Simulation summary

Q: What does r2SCAN+rVV10 give for Cs2TlTeSe (P21/m)?
A: The bare conduction-electron plasma energy E$_p$ is 2.41 eV, the unscreened plasma energy (minimum over polarisation directions) is 0.12 eV, the lowest plasmon frequency is 1.66 eV, the interband absorption edge is 1.85 eV, the width of the transparent region above the plasmon frequency is 0.19 eV and the solar absorptance α$_s$ (opaque) is 72 %.

Task: estimate the r2SCAN result for La$_2$Pd$_2$Sn (Immm, orthorhombic).
Answer: bare conduction-electron plasma energy E$_p$ 2.48 eV, unscreened plasma energy (minimum over polarisation directions) 2.18 eV, lowest plasmon frequency 11.64 eV, solar absorptance α$_s$ (opaque) 48 %, luminous transmittance of a 10 nm thick film 28 % and width of the hyperbolic region 0.00 eV

Task: estimate the r2SCAN result for MgIn$_4$Sn$_4$ (I4/mmm, tetragonal).
Answer: bare conduction-electron plasma energy E$_p$ 7.32 eV, unscreened plasma energy (minimum over polarisation directions) 6.98 eV, lowest plasmon frequency 12.12 eV, localized surface plasmon resonance quality factor −ε$_1$/ε$_2$ at 633 nm 1.6, solar absorptance α$_s$ (opaque) 13 % and luminous transmittance of a 10 nm thick film 12 %

Q: What does r2SCAN give for AgCo$_4$Se$_8$ (F$\bar{4}$3m, cubic)?
A: The bare conduction-electron plasma energy E$_p$ is 2.57 eV, the lowest plasmon frequency is 20.04 eV, the solar absorptance α$_s$ (opaque) is 54 %, the luminous transmittance of a 10 nm thick film is 33 % and the average interband contribution to Im(ε) in the 800–2500 nm range is 22.

Q: What does r2SCAN give for TiAs$_2$ (C2/m, monoclinic)?
A: The bare conduction-electron plasma energy E$_p$ is 2.91 eV, the unscreened plasma energy (minimum over polarisation directions) is 2.25 eV, the lowest plasmon frequency is 19.29 eV, the solar absorptance α$_s$ (opaque) is 45 %, the luminous transmittance of a 10 nm thick film is 21 % and the width of the hyperbolic region is 0.00 eV.

Task: estimate the r2SCAN result for Mg$_2$Ir$_2$Al$_3$ (C2/m, monoclinic).
Answer: bare conduction-electron plasma energy E$_p$ 4.67 eV, unscreened plasma energy (minimum over polarisation directions) 3.54 eV, lowest plasmon frequency 17.75 eV, localized surface plasmon resonance quality factor −ε$_1$/ε$_2$ at 633 nm 0.29, solar absorptance α$_s$ (opaque) 41 % and luminous transmittance of a 10 nm thick film 35 %

Task: estimate the r2SCAN result for Tm2In (P63/mmc).
Answer: bare conduction-electron plasma energy E$_p$ 3.23 eV, unscreened plasma energy (minimum over polarisation directions) 2.87 eV, lowest plasmon frequency 13.27 eV, localized surface plasmon resonance quality factor −ε$_1$/ε$_2$ at 633 nm 0.25, solar absorptance α$_s$ (opaque) 46 % and luminous transmittance of a 10 nm thick film 32 %

Q: What does r2SCAN give for Mg$_5$Pd$_6$Ga (Immm, orthorhombic)?
A: The bare conduction-electron plasma energy E$_p$ is 6.62 eV, the unscreened plasma energy (minimum over polarisation directions) is 6.25 eV, the lowest plasmon frequency is 12.43 eV, the localized surface plasmon resonance quality factor −ε$_1$/ε$_2$ at 633 nm is 1.4, the solar absorptance α$_s$ (opaque) is 25 % and the luminous transmittance of a 10 nm thick film is 48 %.

Task: estimate the r2SCAN result for Zr$_6$Si$_2$P (P$\bar{6}$2m, hexagonal).
Answer: bare conduction-electron plasma energy E$_p$ 2.39 eV, unscreened plasma energy (minimum over polarisation directions) 1.68 eV, lowest plasmon frequency 17.61 eV, localized surface plasmon resonance quality factor −ε$_1$/ε$_2$ at 633 nm 0.23, solar absorptance α$_s$ (opaque) 44 % and luminous transmittance of a 10 nm thick film 28 %

Q: What does r2SCAN give for Dy$_3$PbC (Pm$\bar{3}$m, cubic)?
A: The bare conduction-electron plasma energy E$_p$ is 3.38 eV, the lowest plasmon frequency is 14.03 eV, the interband absorption edge is 0.53 eV, the solar absorptance α$_s$ (opaque) is 54 %, the luminous transmittance of a 10 nm thick film is 28 % and the average interband contribution to Im(ε) in the 800–2500 nm range is 10.

Task: estimate the r2SCAN result for TaNbNiRh (P4mm).
Answer: bare conduction-electron plasma energy E$_p$ 4.03 eV, unscreened plasma energy (minimum over polarisation directions) 3.36 eV, lowest plasmon frequency 15.89 eV, solar absorptance α$_s$ (opaque) 39 %, luminous transmittance of a 10 nm thick film 16 % and width of the hyperbolic region 0.00 eV

Q: What does r2SCAN give for Pd$_5$Sn (C2/m, monoclinic)?
A: The bare conduction-electron plasma energy E$_p$ is 4.87 eV, the unscreened plasma energy (minimum over polarisation directions) is 4.69 eV, the localized surface plasmon resonance quality factor −ε$_1$/ε$_2$ at 633 nm is 0.48, the solar absorptance α$_s$ (opaque) is 33 %, the luminous transmittance of a 10 nm thick film is 25 % and the width of the hyperbolic region is 0.00 eV.

Q: What does r2SCAN give for Ti$_3$VGa$_2$C$_2$ (P3m1, trigonal)?
A: The bare conduction-electron plasma energy E$_p$ is 3.07 eV, the unscreened plasma energy (minimum over polarisation directions) is 2.32 eV, the lowest plasmon frequency is 17.17 eV, the solar absorptance α$_s$ (opaque) is 47 %, the luminous transmittance of a 10 nm thick film is 22 % and the width of the hyperbolic region is 0.00 eV.

Task: estimate the r2SCAN result for Hf5MoZn4 (P4/mmm).
Answer: bare conduction-electron plasma energy E$_p$ 3.13 eV, unscreened plasma energy (minimum over polarisation directions) 1.81 eV, lowest plasmon frequency 16.40 eV, solar absorptance α$_s$ (opaque) 45 %, luminous transmittance of a 10 nm thick film 21 % and width of the hyperbolic region 0.00 eV

Q: What does r2SCAN give for La$_3$Mg$_2$Co (Cmmm, orthorhombic)?
A: The bare conduction-electron plasma energy E$_p$ is 3.11 eV, the unscreened plasma energy (minimum over polarisation directions) is 2.70 eV, the lowest plasmon frequency is 10.31 eV, the localized surface plasmon resonance quality factor −ε$_1$/ε$_2$ at 633 nm is 0.46, the solar absorptance α$_s$ (opaque) is 35 % and the luminous transmittance of a 10 nm thick film is 25 %.

Task: estimate the r2SCAN result for AgPd4Se8 (F-43m).
Answer: bare conduction-electron plasma energy E$_p$ 2.43 eV, lowest plasmon frequency 18.20 eV, solar absorptance α$_s$ (opaque) 50 %, luminous transmittance of a 10 nm thick film 25 % and average interband contribution to Im(ε) in the 800–2500 nm range 15